Computed values

According to DFT-PBEsol, a N substitutional on O (N(O)) (site 3 of 3) in O5Ru2 in C2/c (substitution level 1/20) has an electronic DOS in a window of about ±0.4 eV centered on the Fermi energy of 0.610 states/eV per atom.